Simulation summary

Calculations on YInTe3 (Cmc21) with r2SCAN+rVV10 yield a modulus of rigidity (G) of 12 GPa and a modulus of elasticity in tension of 31 GPa.